DFT results

formula  case  theory  remark  result
gaseous Nb(N(CH3)2)F4  -  ωB97X-D3(BJ)  -  dipole moment μ 4.83 D
hydroxylated α-Al2O3(0001) slab carrying 15.3 bridging OH groups per square nanometer of surface  Cl atom (bonded to Ti; accepting an H bond from O; one of 4 alike) of intact adsorbed TiCl4, surface concentration Γ = 0.73 nm⁻²  r2SCAN ΔSCF on r2SCAN+rVV10 geometries  not checked against measurements  chemical shift ΔE_b of the chlorine 2p3/2 binding energy relative to chlorine bonded to titanium in TiCl4 vapour -4.17 eV; Cl 2p3/2 initial-state shift vs. Ti-bound Cl in TiCl4(g) -3.15 eV; screening contribution to the Cl 2p3/2 binding energy shift with respect to Cl bound to Ti in gaseous TiCl4 -1.02 eV
the reaction RuO(dmbd)* → Ru(dmbd)* + O* on Ru(0001)  dmbd: 2,3-dimethylbutadiene  rev-vdW-DF2  this method puts whole depositions too far uphill  ΔE_rxn (species adsorbed separately) -0.60 eV
reduced-density amorphous InGaZnO4 (ρ = 5.53 g cm⁻³)  O atom (bonded to 1 In, 2 Ga and 1 Zn; 3.46 Å from the defect) at interstitial H (charge -1; as H on metal; nearest metals In at 1.7 Å, Ga at 2.9 Å, In at 2.9 Å, Ga at 3.4 Å and Ga at 3.5 Å)  LAK on r2SCAN geometries  such values missed their lab check; a learned potential made the glass; usually not the lowest form at this charge; includes a lasting rearrangement of the glass  C_Q (e²qQ/h) of ¹⁷O -2.18 MHz
Al(CH3) adlayer on the Al-terminated Al3Ti (110) facet  periodic surface cell of 1.4 square nanometres  optB88-vdW//rev-vdW-DF2  not checked against measurements; at best metastable in rev-vdW-DF2  adsorbate formation energy averaged over the layer, 12.1 nm⁻², with chemical potentials set by Al(s), CH4(g) and H2(g) 0.65 eV; adsorbate formation energy averaged over the layer, 12.9 nm⁻², with chemical potentials set by Al(s), CH4(g) and H2(g) 0.77 eV
the aqueous cleavage of the Si-N bond of Si(NH2)3-NH2 (a cluster model of silicon nitride) by HF with H3PO4  3 further explicit waters, etchant at 1 mol/L, its parts already together, associative path  LC-ωPBE-D3(BJ)/SMD//B3LYP-D4  this method missed its lab check  Gibbs free energy of the fourth transition state (Si-N bond cleavage) relative to the separated reactants at 25 °C -109.5 kJ/mol; G_rel of the product complex (25 °C, reference: infinitely separated reactants) -167.4 kJ/mol
a-SiO2 with an OH site density of 4.1 sites/nm²  reaction O-H* + MoO2Br2 → O-MoOBr2(OH)*, 1.45 nm² supercell, gas pressure 10 Pa  transition-state theory on ωB97M-V//r2SCAN+rVV10  r2SCAN+rVV10 missed its lab check on sticking probabilities; one patch of a glass that a learned potential made; the product can fall back, so it assumes a further step that takes 1 s; the slab has a lower form; with estimated vibrations  log₁₀ of the net reaction rate per surface site (s⁻¹) at 150 °C, side reactions ignored -12.3; log₁₀ of the net reaction rate per surface site (s⁻¹) at 250 °C, side reactions ignored -12.7; log₁₀ of the net reaction rate per surface site (s⁻¹) at 350 °C, side reactions ignored -13.0; log₁₀ of the net reaction rate per surface site (s⁻¹) at 450 °C, side reactions ignored -13.1
lone Rh atom on a substrate-free pristine 1T-ZrS2 single layer  -  r2SCAN+rVV10  not checked against measurements; may not be converged  barrier to cross the sheet from its landing position 2.42 eV